Within r²SCAN, NbFe2Pt8 (space group C2/m) is found to have a resistivity times mean free path along worst axis of 22.3 ×10⁻¹⁶ Ω m² and a spin polarisation of current of 13 %.
Within r²SCAN, SrCoIrP$_2$ (space group No. 119) is found to have a resistivity times mean free path along worst axis of 15.4 ×10⁻¹⁶ Ω m².
Cu$_2$MnTe$_4$ (space group No. 74) was studied in r²SCAN, where its resistivity times mean free path along worst axis equals 18.0 ×10⁻¹⁶ Ω m² and its spin polarisation of current equals 30 %.
Within r²SCAN, HfZrZn (space group No. 69) is found to have a resistivity times mean free path along worst axis of 21.7 ×10⁻¹⁶ Ω m².
Within r²SCAN, La$_2$PdSi$_3$ (space group No. 44) is found to have a resistivity times mean free path along worst axis of 30.2 ×10⁻¹⁶ Ω m².
Within r²SCAN, SrPtAl$_9$ (space group No. 194) is found to have a resistivity times mean free path along worst axis of 26.7 ×10⁻¹⁶ Ω m².
Ti$_4$Nb$_2$Ge$_3$C$_3$ (space group No. 15) was studied in r²SCAN, where its resistivity times mean free path along worst axis equals 20.3 ×10⁻¹⁶ Ω m².
Within r²SCAN, Ti$_4$NbIn$_5$ (space group No. 123) is found to have a resistivity times mean free path along worst axis of 54.3 ×10⁻¹⁶ Ω m².
Zr2Te3 (space group C2/c) was studied in r2SCAN+rVV10, where its resistivity times mean free path along worst axis equals 36.7 ×10⁻¹⁶ Ω m².
Within r²SCAN, Ca$_8$Pd$_2$Pt (space group No. 8) is found to have a resistivity times mean free path along worst axis of 40.9 ×10⁻¹⁶ Ω m².
Within r²SCAN, Ta6WMo5 (space group Immm) is found to have a resistivity times mean free path along worst axis of 8.25 ×10⁻¹⁶ Ω m².
Ca$_2$RhSn$_6$ (space group No. 38) was studied in r²SCAN, where its resistivity times mean free path along worst axis equals 46.4 ×10⁻¹⁶ Ω m².
BaAu$_2$SbAs (space group No. 11) was studied in r2SCAN+rVV10, where its resistivity times mean free path along worst axis equals 44.0 ×10⁻¹⁶ Ω m².
LaCoSi$_2$ (space group No. 63) was studied in r²SCAN, where its resistivity times mean free path along worst axis equals 48.9 ×10⁻¹⁶ Ω m².
La$_2$FeCo$_2$ (space group No. 71) was studied in r²SCAN, where its resistivity times mean free path along worst axis equals 29.1 ×10⁻¹⁶ Ω m².
Mo$_2$Ni$_5$Pt$_2$ (space group No. 12) was studied in r²SCAN, where its resistivity times mean free path along worst axis equals 20.9 ×10⁻¹⁶ Ω m².
Pd$_3$Se (space group No. 63) was studied in r²SCAN, where its resistivity times mean free path along worst axis equals 17.8 ×10⁻¹⁶ Ω m².
Mg$_2$Ag$_3$Au$_4$ (space group No. 12) was studied in r²SCAN, where its resistivity times mean free path along worst axis equals 12.7 ×10⁻¹⁶ Ω m².
Within r2SCAN+rVV10, InTe$_5$ (space group No. 8) is found to have a resistivity times mean free path along worst axis of 20.7 ×10⁻¹⁶ Ω m².
ScMgPd$_2$Al$_2$ (space group No. 164) was studied in r²SCAN, where its resistivity times mean free path along worst axis equals 10.7 ×10⁻¹⁶ Ω m².
Ca$_2$IrPdSn$_4$ (space group No. 38) was studied in r²SCAN, where its resistivity times mean free path along worst axis equals 23.6 ×10⁻¹⁶ Ω m².
Within r²SCAN, U$_2$Mo (space group No. 69) is found to have a resistivity times mean free path along worst axis of 16.5 ×10⁻¹⁶ Ω m².
La5Si2Sb (space group I4/mcm) was studied in r²SCAN, where its resistivity times mean free path along worst axis equals 37.8 ×10⁻¹⁶ Ω m² and its spin polarisation of current equals 28 %.
Within r²SCAN, Ba$_2$AuZn$_6$Al (space group No. 12) is found to have a resistivity times mean free path along worst axis of 35.2 ×10⁻¹⁶ Ω m².